compound & case & theory & remark & molecular adsorption energy (negative if bound) [eV] \\
\hline
amorphous SiO$_{2}$ surface with an OH density of 4.1 nm⁻² & tricarbonyl(2,3-dimethylbutadiene)ruthenium adsorbed on a full inhibitor layer of (dimethylamino)trimethylsilane (bound by SiMe3(NMe2) + H* → SiC3H9* + C2H7N; 2.8 per nm²), 1.45 nm² periodic slab model & rev-vdW-DF2//r2SCAN+rVV10 & not checked against measurements; one patch of a glass that a learned potential made; the slab has a lower form & -0.51 \\